Computed values

Q: What does r2SCAN+rVV10 give for a sheet of ZrSSe in P2/m (1 layer)?
A: The electron effective mass is 0.42 m₀.

Task: estimate the LDA (VWN) result for TaS2H in R3m (remark: doubtful).
Answer: electron effective mass 0.40 m₀

Q: What does DFT (PBEsol) give for Y4Ag4SeS3Te4 in Pm?
A: The electron effective mass is 0.60 m₀.

Q: What does optB88-vdW give for wurtz-stannite Ag2ZnSiS4?
A: The electron effective mass is 0.20 m₀.

Task: estimate the DFT (r2SCAN) result for Pb2CdS3 in Cmcm.
Answer: electron effective mass 0.45 m₀

Q: What does DFT (r2SCAN) give for Mg2Hg3Te3SSe in C2221?
A: The electron effective mass is 0.07 m₀.

Task: estimate the DFT (r2SCAN) result for ordered SrGaTa0.5Nb0.5O5 in P-1, No. 2.
Answer: electron effective mass 0.92 m₀

Q: What does hybrid DFT (HSE06) give for Cs2AgAuCl2F4 in Fmmm?
A: The electron effective mass is 0.64 m₀.

Q: What does SCAN give for Mg4SnSe2STe2 in Pm, No. 6 (remark: doubtful)?
A: The electron effective mass is 0.28 m₀.

Task: estimate the HSE06+D3 result for a sheet of In2TeSe in Cm (4 layers).
Answer: electron effective mass 0.26 m₀

Task: estimate the DFT (PBEsol) result for Y6Ga2Se9S3 in P1 (remark: doubtful).
Answer: electron effective mass 0.51 m₀

Q: What does DFT (PBEsol) give for ordered Cs0.5K0.5S0.5Se0.5 in P3m1, No. 156?
A: The electron effective mass is 0.41 m₀.

Task: estimate the HISS result for ordered Cd0.4Hg0.6S0.6Se0.4 in Imm2, No. 44.
Answer: electron effective mass 0.10 m₀

Task: estimate the DFT (LDA) result for Na3BaCa2Sb2Bi in Amm2, No. 38.
Answer: electron effective mass 0.09 m₀

Task: estimate the r2SCAN+D3(BJ) result for a sheet of Bi4Sb2Se4Te5 in Cm (1 layer).
Answer: electron effective mass 0.13 m₀

Task: estimate the DFT (r2SCAN) result for ordered Hf0.5Zr1.5N2O in Amm2, No. 38 (remark: doubtful).
Answer: electron effective mass 0.37 m₀

Q: What does DFT (PBEsol) give for K6Na6BiSb3 in Cm, No. 8 (remark: doubtful: the gap is so narrow that the bands may be inverted)?
A: The electron effective mass is 0.07 m₀.

Task: estimate the DFT (r2SCAN) result for MgCu2SiSe3Te in Cm, No. 8.
Answer: electron effective mass 0.16 m₀

Q: What does DFT (PBEsol) give for Cs2N3Br in P4/mbm, No. 127?
A: The electron effective mass is 0.69 m₀.

Q: What does DFT (PBEsol) give for CsRb2Ag3AsP in R3m, No. 160?
A: The electron effective mass is 0.30 m₀.

Task: estimate the HSE06+D3(BJ) result for SeS3 in P1, No. 1.
Answer: electron effective mass 0.36 m₀

Task: estimate the DFT (PBEsol) result for LaYO2Te in I4mm, No. 107.
Answer: electron effective mass 5.10 m₀

Task: estimate the DFT (PBEsol) result for ordered Mg0.4Zn0.6S0.4Te0.6 in R3m, No. 160.
Answer: electron effective mass 0.17 m₀

Q: What does AM05 give for Rb5CuSb2 in R-3m?
A: The electron effective mass is 0.17 m₀.